We ran DFT-HSE06 on SrTi2O5 (space group Pmmn) and found that its calculated direct band gap is 4.87 eV.

When W3TeI4 (space group P-1) is calculated with DFT-HSE06, the calculated direct band gap is 1.98 eV.

We ran DFT-r2SCAN on Ag3CuF6 (space group Fm-3m) and found that its calculated direct band gap is 0.38 eV.

When Be<sub>2</sub>MgH<sub>6</sub> (space group I-42d) is calculated with DFT-HSE06, the calculated direct band gap is 6.79 eV.

We ran r2SCAN+U on CrScF<sub>6</sub> (space group Imma) and found that its calculated direct band gap is 3.85 eV.

When SnCa2O4 (Pbam) is measured, the band gap is 5.05 eV. We ran DFT-r2SCAN on SnCa<sub>2</sub>O<sub>4</sub> (space group Pbam) and found that its calculated direct band gap is 3.52 eV.

When HgPtF4 (space group I4/mcm) is calculated with DFT-HSE06, the calculated direct band gap is 1.44 eV.

When ordered In<sub>0.25</sub>Al<sub>0.75</sub>P (space group Pm) is calculated with DFT-HSE06, the calculated direct band gap is 2.46 eV, the ρ<sub>calc</sub> is 3.06 g cm⁻³ and the ΔE vs. competing phases is 19 meV/atom.